r²SCAN run on Zr₃Ru₂Au [P4/mmm, #123] finished: interband ε2 (3 eV) = 14, interband ε2 (5 eV) = 11
r²SCAN run on Cu₂AlTeSe₂ [Cmc2₁, #36] finished: interband ε2 (0.5 eV) = 30, interband ε2 (0.75 eV) = 13, interband ε2 (1 eV) = 5.4, interband ε2 (1.25 eV) = 4.4, interband ε2 (1.5 eV) = 1.2, interband ε2 (2 eV) = 0.84
r²SCAN run on CaAu₄ZnIn₂ [R-3m, #166] finished: interband ε2 (3 eV) = 6.7, interband ε2 (5 eV) = 4.1
r²SCAN run on Zr₂NbB₆ [P6/mmm, #191] finished: interband ε2 (0.5 eV) = 34, interband ε2 (0.75 eV) = 26, interband ε2 (1 eV) = 25, interband ε2 (1.25 eV) = 24, interband ε2 (1.5 eV) = 19, interband ε2 (2 eV) = 17
r²SCAN run on SrRhIrSn₂ [P4/nmm, #129] finished: interband ε2 (0.5 eV) = 82, interband ε2 (0.75 eV) = 42, interband ε2 (1 eV) = 38, interband ε2 (1.25 eV) = 28, interband ε2 (1.5 eV) = 22, interband ε2 (2 eV) = 12
r2SCAN+rVV10 run on AgAu2GeSe4 [I222] finished: interband ε2 (3 eV) = 4.2, interband ε2 (5 eV) = 11
r²SCAN run on Zr₆AgTe₂ [P-62m, #189] finished: interband ε2 (3 eV) = 13, interband ε2 (5 eV) = 8.2
r2SCAN+rVV10 run on TeSe₂ [Cmmm, #65] finished: interband ε2 (3 eV) = 20, interband ε2 (5 eV) = 5.1
r²SCAN run on Y₂ZrZn [P4/mmm, #123] finished: interband ε2 (3 eV) = 14, interband ε2 (5 eV) = 5.3
r²SCAN run on V2Ru2Ge [R-3m] finished: interband ε2 (0.5 eV) = 47, interband ε2 (0.75 eV) = 26, interband ε2 (1 eV) = 25, interband ε2 (1.25 eV) = 27, interband ε2 (1.5 eV) = 21, interband ε2 (2 eV) = 31
r2SCAN+rVV10 run on BiSb [R3m, #160] finished: interband ε2 (0.5 eV) = 86, interband ε2 (0.75 eV) = 85, interband ε2 (1 eV) = 73, interband ε2 (1.25 eV) = 68, interband ε2 (1.5 eV) = 61, interband ε2 (2 eV) = 54
r2SCAN+rVV10 run on La2InSe [Cmcm] finished: interband ε2 (3 eV) = 5.9, interband ε2 (5 eV) = 8.8
r²SCAN run on FeIrP [F-43m, #216] finished: interband ε2 (3 eV) = 11, interband ε2 (5 eV) = 7.3
r²SCAN run on Zr₂TiRh₂In₃ [Amm2, #38] finished: interband ε2 (0.5 eV) = 63, interband ε2 (0.75 eV) = 49, interband ε2 (1 eV) = 44, interband ε2 (1.25 eV) = 37, interband ε2 (1.5 eV) = 35, interband ε2 (2 eV) = 23
r²SCAN run on Hf3ZrC2Se2 [P3m1] finished: interband ε2 (3 eV) = 7.5, interband ε2 (5 eV) = 9.2
r²SCAN run on VCuGe2 [P4/nmm] finished: interband ε2 (3 eV) = 19, interband ε2 (5 eV) = 12
r²SCAN run on Fe₃Sb [Fm-3m, #225] finished: interband ε2 (3 eV) = 14, interband ε2 (5 eV) = 6.4
r²SCAN run on Hf₃CoRu₂ [P4/mmm, #123] finished: interband ε2 (0.5 eV) = 24, interband ε2 (0.75 eV) = 15, interband ε2 (1 eV) = 18, interband ε2 (1.25 eV) = 20, interband ε2 (1.5 eV) = 21, interband ε2 (2 eV) = 19
r²SCAN run on Nb₃WB₄ [Pm, #6] finished: interband ε2 (3 eV) = 15, interband ε2 (5 eV) = 13
r²SCAN run on Hf₂Ni₂Cu [P4/mbm, #127] finished: interband ε2 (3 eV) = 15, interband ε2 (5 eV) = 8.9
r²SCAN run on NbV8Mo3 [P3m1] finished: interband ε2 (0.5 eV) = 66, interband ε2 (0.75 eV) = 50, interband ε2 (1 eV) = 50, interband ε2 (1.25 eV) = 47, interband ε2 (1.5 eV) = 44, interband ε2 (2 eV) = 37
r²SCAN run on BaYGa₂ [P4/mmm, #123] finished: interband ε2 (3 eV) = 9.6, interband ε2 (5 eV) = 5.5
r²SCAN run on Yb₂CdGe₂ [P4/mbm, #127] finished: interband ε2 (0.5 eV) = 62, interband ε2 (0.75 eV) = 45, interband ε2 (1 eV) = 20, interband ε2 (1.25 eV) = 15, interband ε2 (1.5 eV) = 19, interband ε2 (2 eV) = 13
r²SCAN run on TiNb₂Rh [P4mm, #99] finished: interband ε2 (0.5 eV) = 103, interband ε2 (0.75 eV) = 85, interband ε2 (1 eV) = 66, interband ε2 (1.25 eV) = 50, interband ε2 (1.5 eV) = 37, interband ε2 (2 eV) = 25